DFT results

Calculations on a (11-20)-oriented surface of Cd1 O2 Zn1 (space group R3m, no. 160) (film thickness 6.7 Å) with PBE yield a calculated smallest direct gap of 0.933 eV.

With PBE+D3(BJ), we obtain for a 2D form of S1 Se2 Sn2 Te1 (space group P2/m, no. 10) (layer count 1) an avg. NN distance rNN of 2.705 Å, a thickness between the outermost atoms of 3.543 Å, an a-axis lattice constant of 3.789 Å and a unit-cell edge length b of 6.696 Å.

Calculations on a 2D form of Bi2 Sb2 Se3 Te3 (space group Pm, no. 6) (layer count 1) with PET-MAD-S 1.6+D3(BJ) (machine-learned potential) yield a heat of formation of -0.21 eV atom⁻¹.

Calculations on CsRbI2 (space group R-3m) with PBE+D4 yield a directional harmonic mean hole mass ⟨1/mh*⟩⁻¹ of 1.287 m_e.